DFT results

| Formula | System | Functional | Remark | Result |
|---|---|---|---|---|
| bare Mo(110) | reaction MoO2Cl2 → MoO2Cl* + Cl* at a full inhibitor layer of methanethiol (bound by MeSH → CH3S* + ½ H2; 7.8 per nm²), 1.54 nm² cell | optB88-vdW//r2SCAN+rVV10 | not checked against measurements; an inhibitor lifts off the surface, over an unknown barrier; an unconfirmed saddle; includes a rearrangement of the surface; the adsorbed precursor is ionized, so this holds only at about one per cell; the inhibitors move aside, over an unknown barrier | Ea from the adsorbed state 0.80 eV |
| amorphous Al2O3 surface bearing 7.2 OH groups per nm² | reaction acetone → acetone* (bound by its C and its O), slab cell with a surface area of 1.11 nm² | rev-vdW-DF2//r2SCAN+rVV10 | r2SCAN+rVV10 missed its lab check on barriers; a lower path may exist; includes a surface proton's move; one patch of a glass that a learned potential made; the slab has a lower form | Ea from the adsorbed state 1.11 eV |
| amorphous Si3N4 with surface densities of 4.3 NH2 and 4.3 NH per nm² | reaction NH2* + FC6H4NH2 → C6H5FN* + NH3, slab cell with a surface area of 1.16 nm² | rev-vdW-DF2//r2SCAN+rVV10 | r2SCAN+rVV10 missed its lab check on barriers; its edge-sharing tetrahedra may be unusually reactive; one patch of a glass that a learned potential made; the adsorbed and transition states count from slightly different forms of the surface; the slab has a lower form | Ea from the adsorbed state 1.71 eV |
| Ge(001)-(2×1):H surface, apart from the reacting sites | reaction Ga(CH3)2* + H* → GaCH3* + CH4(g) (elimination from an adsorbed fragment; the group's CH3 leaves with the other site's H) at neighbouring atoms of two dimers in one row (Ge-Ga(CH3)2 and Ge-H), lateral cell area of 2.56 nm² | HSE06-D3(BJ)//r2SCAN+rVV10 | not checked against measurements | activation energy 1.69 eV; reverse barrier height with respect to the products in their adsorbed state 1.50 eV |
| H/Si(111) at a coverage of one H on every top-layer Si atom | etch step (*Si)Si(OH)3 + HCl(g) → *SiH + SiCl(OH)3(g) (HCl breaking the last Si-Si back bond), 1.15 nm² slab model | RPBE//r2SCAN+rVV10 | r2SCAN+rVV10 missed its lab check on barriers | energy barrier from the adsorbed reactants to the transition state 1.50 eV; transition-state energy relative to the separated reactants 1.43 eV; energy barrier for the back reaction from the adsorbed product complex 2.34 eV |
| clean α-MoO3(010) | ligand transfer O* + SO2Cl2 → O-SO2Cl* + Cl*, which hands Cl to a top Mo atom (originally bonded to 6 O), A = 1.29 nm² per surface cell | rev-vdW-DF2//r2SCAN+rVV10 | not checked against measurements; a lower path may exist; the slab may be too thin | intrinsic activation energy (relative to the adsorbed reactant) 2.30 eV; transition-state energy relative to the separated reactants 2.03 eV; barrier height for the reverse reaction 1.46 eV; max_(i<j) (Ej − Ei) along the reaction path 2.30 eV |
| adsorbate-free Rh(111) | reaction SiH3* → SiH2* + H* (further dissociation; following SiH4 → SiH3* + H*; the grafted Si is bonded to three Rh of the surface), lateral cell area of 0.99 nm² | RPBE//r2SCAN+rVV10 | not checked against measurements; a higher saddle may lie on the way; a ligand had already left the adsorbed group, unlike in the equation; its electronic state is in doubt; r2SCAN+rVV10's magnetism here may be an artefact; the starting fragment isn't quite the equation's | activation energy 0.47 eV; reverse activation barrier Ea(rev) 0.22 eV |
| Si0.5Ge0.5(100)-(2×1) with one H per dimer atom | etch step (*Si)2GeF2 + HF(g) → (*Si)GeF3 + *SiH (HF breaking the Ge-Si back bond; once the site has reacted with 1 HF), bonded neighbors of one Ge in the initial state: F (1.74 Å), F (1.76 Å), Si (2.39 Å), Si (2.39 Å), lateral cell area 1.22 nm² | rev-vdW-DF2//r2SCAN+rVV10 | r2SCAN+rVV10 missed its lab check on barriers; one random arrangement of the alloy | intrinsic activation energy (relative to the adsorbed reactant) 1.85 eV; transition-state energy relative to the separated reactants 1.45 eV; barrier height for the reverse reaction 1.66 eV |
| amorphous SiO2 surface bearing 4.1 OH groups per nm² | reaction O-[C5H13O2Si]* + Hf(NEtMe)4 → O-Hf(NEtMe)3* + [C5H13O2Si]NEtMe (Hf(NEtMe)4 = tetrakis(ethylmethylamido)hafnium) at a full inhibitor layer of trimethoxy(propyl)silane (bound by Si(nPr)(OMe)3 + H* → SiC5H13O2* + CH4O; 2.8 per nm²), less one molecule per cell,, slab cell with a surface area of 1.45 nm² | HSE06-D3(BJ)//r2SCAN+rVV10 | not checked against measurements; crowded by its periodic images; one patch of a glass that a learned potential made; the slab has a lower form | Ea from the adsorbed state 2.57 eV |
| GaN(10-10) with each topmost Ga capped by one OH and each topmost N by one H | etch step *Ga + *OH + HF(g) → *Ga-F + H2O(g) (HF turning OH into H2O), 0.99 nm² slab model | rev-vdW-DF2//r2SCAN+rVV10 | not checked against measurements | energy barrier from the adsorbed reactants to the transition state 0.22 eV; transition-state energy relative to the separated reactants -0.57 eV; energy barrier for the back reaction from the adsorbed product complex 0.10 eV; effective barrier (largest energy rise from an earlier to a later state along the pathway, including desorption) 0.57 eV |
| amorphous Ta2O5 surface bearing 4.7 OH groups per nm² | reaction Mo(CO)6 → Mo(CO)5* + CO, slab cell with a surface area of 1.27 nm² | HSE06-D3(BJ)//r2SCAN+rVV10 | r2SCAN+rVV10 missed its lab check on barriers; one patch of a glass that a learned potential made; the slab has a lower form | Ea from the adsorbed state 1.29 eV; transition-state energy relative to the separated reactants 0.29 eV |
| clean (100) surface of TiN | reaction pyrrole → C4H4N* + H* (by C-H scission, on the surface's metal atoms), slab cell with a surface area of 1.16 nm² | rev-vdW-DF2//r2SCAN+rVV10 | r2SCAN+rVV10 missed its lab check on barriers | Ea from the adsorbed state 1.74 eV; transition-state energy relative to the separated reactants 1.07 eV |
| amorphous TiO2 surface bearing 4.1 OH groups per nm² | reaction O-H* + Hf(NMe2)4 → O-Hf(NMe2)3* + HNMe2 (Hf(NMe2)4 = tetrakis(dimethylamido)hafnium), slab cell with a surface area of 1.46 nm² | r2SCAN+rVV10 | this method missed its lab check on barriers; one patch of a glass that a learned potential made | Ea from the adsorbed state 0.32 eV; transition-state energy relative to the separated reactants -2.19 eV |
| clean copper (111) surface | reaction MoCp2H2 → MoH2(C5H5)* + C5H5* (MoCp2H2 = bis(cyclopentadienyl)dihydridomolybdenum), slab cell with a surface area of 0.88 nm² | r2SCAN+rVV10 | this method missed its lab check on barriers; a higher saddle may lie on the way; the saddle covers only part of the step | Ea from the adsorbed state 0.92 eV; transition-state energy relative to the separated reactants -0.51 eV |
| bare W(110) | reaction C5H5* + H* → CpH (ligand's removal by adsorbed hydrogen; following CpH → C5H5* + H*), 1.13 nm² cell | r2SCAN+rVV10 | not checked against measurements | activation energy 0.95 eV; reverse barrier height with respect to the products in their adsorbed state 0.15 eV; overall reaction barrier, maximum energy rise from any state to a subsequent state, including product desorption 3.69 eV |
| Cu2O(100) with 5.6 bridging OH per nm² (a model of copper's native oxide) | reaction O-H* + Ru(PhEt)(Et-chd) → O-Ru(PhEt)(Et-chd·H)* (Ru(PhEt)(Et-chd) = (1-ethyl-1,4-cyclohexadiene)(ethylbenzene)ruthenium), 1.43 nm² cell | r2SCAN+rVV10 | this method missed its lab check on barriers; a lower path may exist; crowded by its periodic images | Ea from the adsorbed state 1.65 eV |
| otherwise clean InP(110) surface | reaction C2H5* → H* + C2H4(g) (β-hydride elimination; the group's β H atom goes to a surface P atom that is bonded to its site) at two bonded surface atoms (In-C2H5 and bare P), lateral cell area of 1.47 nm² | r2SCAN+rVV10 | not checked against measurements; the reference surface relaxed to a lower form | activation energy 1.03 eV; reverse barrier height with respect to the products in their adsorbed state 0.54 eV |
| NH2/H-terminated AlN(10-10), with one NH2 per surface Al and one H per surface N | reaction N-H* + AlMe2Cl → N-AlMeCl* + CH4 (first ligand exchange), lateral cell area of 0.93 nm² | RPBE//r2SCAN+rVV10 | r2SCAN+rVV10 missed its lab check on barriers | activation barrier from the adsorbed state 1.12 eV; transition-state energy relative to the separated reactants 0.59 eV; reverse barrier height with respect to the products in their adsorbed state 2.33 eV |
| diamond (111) (H-terminated apart from the reacting site) | reaction H(g) + CH3* → CH2* + H2(g) (abstraction by a radical) at a surface C atom, next to an H-covered C atom, in-plane cell area 0.88 nm² | HSE06-D3(BJ)//r2SCAN+rVV10 | r2SCAN+rVV10 missed its lab check on barriers | activation barrier from the adsorbed state 0.40 eV; transition-state energy relative to the separated reactants 0.37 eV; reverse barrier height with respect to the products in their adsorbed state 0.56 eV; overall reaction barrier, maximum energy rise from any state to a subsequent state, including product desorption 0.40 eV |
| fluorinated m-HfO2(-111) with 18.3 F/nm² | ligand transfer F* + SiCl3(CH3) → Cl* + SiFCl2(CH3), which hands Cl to a top Hf atom (originally bonded to 5 F and 3 O), A = 1.31 nm² per surface cell | RPBE//r2SCAN+rVV10 | r2SCAN+rVV10 missed its lab check on barriers; the starting site has a lower form; the surface is metastable, as it has a lower form | intrinsic activation energy (relative to the adsorbed reactant) 1.56 eV; transition-state energy relative to the separated reactants 1.89 eV; energy barrier of the back reaction from the adsorbed products 0.63 eV |
| Cl/Ge(001)-(2×1) | reaction C (second layer) + Ge (top layer) → C (top layer) + Ge (second layer) (direct exchange between the top two layers; the two bonded atoms swap places directly, with no adatom or vacancy to help), lateral cell area of 2.56 nm² | HSE06-D3(BJ)//r2SCAN+rVV10 | not checked against measurements | activation energy 2.68 eV; reverse activation barrier Ea(rev) 2.09 eV |
| Pt(111) with 3.7 F per nm² on its terrace | etch step *PtF4 + *F → PtF5(g) (the Pt is an adatom, and takes F from the terrace), 1.07 nm² cell | RPBE//r2SCAN+rVV10 | not checked against measurements; its electronic state is in doubt; other bonds change too | activation energy 1.23 eV; energy barrier of the back reaction from the adsorbed products 1.19 eV |
| (10-14) surface of CoCl2 | ligand transfer Cl* + Zn(C2H5)2 → C2H5* + ZnCl(C2H5), which hands C2H5 to a top Co atom (originally bonded to 5 Cl), A = 1.49 nm² per surface cell | rev-vdW-DF2//r2SCAN+rVV10 | r2SCAN+rVV10 missed its lab check on barriers; a lower path may exist; a spin crossing wasn't calculated | intrinsic activation energy (relative to the adsorbed reactant) 0.62 eV; transition-state energy relative to the separated reactants -0.08 eV |
| a-HfAl2O5 | reaction Al-O + NH3 → Al-NH2 + H-O of one molecule with one Al-O bond, at one 1.83 Å bond picked for a low transition state and for a low product, with the attacked Al bonded to 4 O, and the leaving O to 2 Al and 1 Hf at angles of 109° and 132° to the bond | r2SCAN+rVV10 | barely checked against measurements; a learned potential made the glass; other bonds change too; probably about 0.2 eV too low, to judge by coupled cluster on molecules; the search is unsure in glasses with a metal; includes the molecule's move from another atom, where it may react more easily | E_act with respect to the molecule's most favorable state next to the bond 0.91 eV |